* tetragonal Ba₂AgZn₃Sb₄ (space group #115): r2SCAN heat of formation -0.6 eV/atom
* tetragonal Ti₃MoRu₂ (space group #123), Fe_Ru center, 1 in 8: HSE06 substitutional energy 2.2 eV